Simulation summary

[DFT-PBEsol] tetragonal Mn2GeSe4 (space group I-42m): Voigt–Reuss–Hill shear modulus = 13.85 GPa, E_Hill = 35.74 GPa, largest local spin magnetic moment μ_spin = 3.877 μ_B, νH = 0.290, isotropic aggregate VP = 3.074 km/s
[SevenNet-0 (machine-learned potential)] MnFeCo2Pt4 (space group Pmm2): Voigt–Reuss–Hill shear modulus = 44.87 GPa, E_Hill = 122.5 GPa, νH = 0.365, isotropic aggregate VP = 3.734 km/s, transverse elastic wave velocity in the polycrystal = 1.722 km/s, Debye temperature from elastic wave velocities = 240.6 K
[MACE-MPA-0 (machine-learned potential)] orthorhombic MgIrRuFeC (space group Pmmm) (remark: not the ground state): Voigt–Reuss–Hill shear modulus = 99.81 GPa, E_Hill = 255.5 GPa, νH = 0.280, isotropic aggregate VP = 5.687 km/s, transverse elastic wave velocity in the polycrystal = 3.144 km/s, Debye temperature from elastic wave velocities = 447.3 K
[rev-vdW-DF2] orthorhombic SiSe (space group Cmc21): Voigt–Reuss–Hill shear modulus = 19.15 GPa, E_Hill = 46.66 GPa, νH = 0.218
[PET-OMat-S (machine-learned potential)] orthorhombic WV2C (space group Cmcm): Voigt–Reuss–Hill shear modulus = 141.2 GPa, E_Hill = 364.8 GPa, νH = 0.292, isotropic aggregate VP = 6.674 km/s, transverse elastic wave velocity in the polycrystal = 3.617 km/s, Debye temperature from elastic wave velocities = 533.0 K
[PET-MAD-S 1.6 (machine-learned potential)] rhombohedral HgMg4Te5 (space group R3m): Voigt–Reuss–Hill shear modulus = 11.56 GPa, E_Hill = 31.31 GPa, νH = 0.354, isotropic aggregate VP = 3.354 km/s, transverse elastic wave velocity in the polycrystal = 1.593 km/s, Debye temperature from elastic wave velocities = 164.5 K
[PET-OMAD-S (machine-learned potential)] cubic Pt7Ge (space group Fm-3m): Voigt–Reuss–Hill shear modulus = 50.13 GPa, E_Hill = 141.0 GPa, C11 = 293.8 GPa, C12 = 231.0 GPa, C44 = 68.60 GPa, νH = 0.407
[SevenNet-l3i5 (machine-learned potential)] tetragonal Ni5PbSi (space group P4/mmm): Voigt–Reuss–Hill shear modulus = 37.78 GPa, E_Hill = 104.1 GPa, C11 = 201.9 GPa, C12 = 113.8 GPa, C13 = 121.6 GPa, C33 = 161.2 GPa
[PET-OMat-S (machine-learned potential)] tetragonal Pt4Al (space group I4/m): Voigt–Reuss–Hill shear modulus = 40.97 GPa, E_Hill = 115.7 GPa, C11 = 265.6 GPa, C12 = 209.0 GPa, C13 = 192.4 GPa, C33 = 248.3 GPa
[SevenNet-0 (machine-learned potential)] rhombohedral MgTi3Co4 (space group R-3m): Voigt–Reuss–Hill shear modulus = 38.95 GPa, E_Hill = 105.5 GPa, C11 = 203.3 GPa, C12 = 115.7 GPa, C13 = 86.35 GPa, C33 = 137.3 GPa
[PET-OMat-S (machine-learned potential)] orthorhombic Cr2Fe (space group Cmcm): Voigt–Reuss–Hill shear modulus = 98.26 GPa, E_Hill = 245.1 GPa, energy relative to the Fmmm phase = 38.88 meV per atom, νH = 0.247, isotropic aggregate VP = 6.146 km/s, transverse elastic wave velocity in the polycrystal = 3.562 km/s
[DFT-PBEsol] tetragonal MnFe5Al4 (space group P4/mmm) (remark: doubtful): Voigt–Reuss–Hill shear modulus = 118.6 GPa, E_Hill = 297.1 GPa, C11 = 301.3 GPa, C12 = 158.2 GPa, C13 = 145.6 GPa, C33 = 300.3 GPa
[SevenNet-0 (machine-learned potential)] orthorhombic Mn5Ni (space group Amm2): Voigt–Reuss–Hill shear modulus = 63.53 GPa, E_Hill = 171.6 GPa, νH = 0.351, isotropic aggregate VP = 5.728 km/s, transverse elastic wave velocity in the polycrystal = 2.748 km/s, Debye temperature from elastic wave velocities = 414.0 K
[MACE-MPA-0 (machine-learned potential)] Ga3Al5Sb7As (space group R3m): Voigt–Reuss–Hill shear modulus = 25.92 GPa, E_Hill = 66.87 GPa, C11 = 93.03 GPa, C12 = 35.49 GPa, C13 = 29.65 GPa, C33 = 101.7 GPa
[PET-MAD-S 1.6 (machine-learned potential)] tetragonal Ti2TaIr (space group P42/mmc): Voigt–Reuss–Hill shear modulus = 64.23 GPa, E_Hill = 171.1 GPa, energy relative to the Ama2 phase = 7.63 meV per atom, νH = 0.332, isotropic aggregate VP = 4.605 km/s, transverse elastic wave velocity in the polycrystal = 2.309 km/s
[PET-OMat-S (machine-learned potential)] hexagonal YRu3Ni2 (space group P6/mmm): Voigt–Reuss–Hill shear modulus = 70.79 GPa, E_Hill = 188.3 GPa, C11 = 273.8 GPa, C12 = 162.1 GPa, C13 = 116.5 GPa, C33 = 320.1 GPa
[MACE-MPA-0+D3(BJ) (machine-learned potential)] trigonal InGa3Al4Se8 (space group P3m1): Voigt–Reuss–Hill shear modulus = 18.82 GPa, E_Hill = 47.61 GPa, C11 = 77.14 GPa, C12 = 26.26 GPa, C13 = 15.39 GPa, C33 = 47.56 GPa
[PET-MAD-S 1.6 (machine-learned potential)] tetragonal Zn5SeTe4 (space group I-4): Voigt–Reuss–Hill shear modulus = 25.07 GPa, E_Hill = 64.24 GPa, C11 = 76.79 GPa, C12 = 31.77 GPa, C13 = 38.26 GPa, C33 = 70.12 GPa
[SevenNet-0 (machine-learned potential)] tetragonal TaMoCo6 (space group I4mm): Voigt–Reuss–Hill shear modulus = 59.91 GPa, E_Hill = 166.1 GPa, C11 = 294.1 GPa, C12 = 230.3 GPa, C13 = 214.6 GPa, C33 = 289.1 GPa
[DFT (r2SCAN)] monoclinic Cs2S5 (space group C2/m): Voigt–Reuss–Hill shear modulus = 9.85 GPa, E_Hill = 25.41 GPa, νH = 0.290, isotropic aggregate VP = 3.156 km/s, transverse elastic wave velocity in the polycrystal = 1.717 km/s
[SevenNet-0 (machine-learned potential)] trigonal ZnPtF6 (space group P-31c): Voigt–Reuss–Hill shear modulus = 20.91 GPa, E_Hill = 53.53 GPa, C11 = 57.29 GPa, C12 = 23.93 GPa, C13 = 33.01 GPa, C33 = 78.76 GPa
[DFT (r2SCAN)] hexagonal LuBr3 (space group P63/m): Voigt–Reuss–Hill shear modulus = 8.26 GPa, E_Hill = 19.73 GPa, C11 = 10.06 GPa, C12 = 1.77 GPa, C13 = 6.74 GPa
[EAM (force field)] FeNi5Al2 (space group I4/mmm): Voigt–Reuss–Hill shear modulus = 36.88 GPa, E_Hill = 98.00 GPa, C11 = 156.3 GPa, C12 = 42.84 GPa, C13 = 85.16 GPa, C33 = 118.9 GPa
[MACE-MPA-0+D3(BJ) (machine-learned potential)] orthorhombic YBO2Se (space group Cmc21): Voigt–Reuss–Hill shear modulus = 20.66 GPa, E_Hill = 54.12 GPa, νH = 0.310, isotropic aggregate VP = 4.516 km/s, transverse elastic wave velocity in the polycrystal = 2.371 km/s, Debye temperature from elastic wave velocities = 295.6 K
[GFN1-xTB (tight binding)] trigonal InAl3P3As (space group P3m1): Voigt–Reuss–Hill shear modulus = 28.53 GPa, E_Hill = 75.14 GPa, C11 = 107.3 GPa, C12 = 53.05 GPa, C13 = 39.60 GPa, C33 = 137.4 GPa
[MACE-MPA-0 (machine-learned potential)] monoclinic Ba3Zn2Pb2Si2 (space group Cm): Voigt–Reuss–Hill shear modulus = 19.25 GPa, E_Hill = 48.93 GPa, νH = 0.271, isotropic aggregate VP = 3.196 km/s, transverse elastic wave velocity in the polycrystal = 1.790 km/s, Debye temperature from elastic wave velocities = 188.6 K
[MACE-MPA-0 (machine-learned potential)] monoclinic Cs4CdZnSn2 (space group C2/m), cell parameters taken from Rb4CdZnSn2: Voigt–Reuss–Hill shear modulus = 6.00 GPa, E_Hill = 16.06 GPa, νH = 0.338, isotropic aggregate VP = 2.274 km/s, transverse elastic wave velocity in the polycrystal = 1.125 km/s, Debye temperature from elastic wave velocities = 108.6 K
[SevenNet-0 (machine-learned potential)] orthorhombic LaPtAl2 (space group Cmcm): Voigt–Reuss–Hill shear modulus = 13.79 GPa, E_Hill = 38.77 GPa, νH = 0.406, isotropic aggregate VP = 3.425 km/s, transverse elastic wave velocity in the polycrystal = 1.364 km/s, Debye temperature from elastic wave velocities = 164.9 K
[MACE-MPA-0 (machine-learned potential)] tetragonal FeSi2 (space group I4/mmm) (remark: doubtful: the cell is unstable against strain in DFT): Voigt–Reuss–Hill shear modulus = 52.16 GPa, E_Hill = 141.3 GPa, νH = 0.354, isotropic aggregate VP = 6.408 km/s, transverse elastic wave velocity in the polycrystal = 3.046 km/s, Debye temperature from elastic wave velocities = 458.3 K; vs expt.: FeSi2 (Cmce): Young's modulus = 205 GPa; FeSi2 (β, Cmce): Debye temperature = 640 K
[PET-OMAD-S (machine-learned potential)] monoclinic NaLiInSbS4 (space group P2/m): Voigt–Reuss–Hill shear modulus = 28.16 GPa, E_Hill = 70.56 GPa, νH = 0.253, isotropic aggregate VP = 4.591 km/s, transverse elastic wave velocity in the polycrystal = 2.641 km/s, Debye temperature from elastic wave velocities = 320.1 K
[SevenNet-l3i5 (machine-learned potential)] rhombohedral GdAlH6 (space group R-3m): Voigt–Reuss–Hill shear modulus = 41.56 GPa, E_Hill = 103.7 GPa, C11 = 120.8 GPa, C12 = 37.16 GPa, C13 = 21.18 GPa, C33 = 230.2 GPa
[MACE-MPA-0 (machine-learned potential)] trigonal HfNbCS (space group P3m1): Voigt–Reuss–Hill shear modulus = 108.0 GPa, E_Hill = 271.3 GPa, highest Gamma-point phonon wavenumber of the calculated cell = 477.2 cm^-1, energy relative to the P-6m2 ordering = -18.39 meV per atom, νH = 0.256, isotropic aggregate VP = 6.003 km/s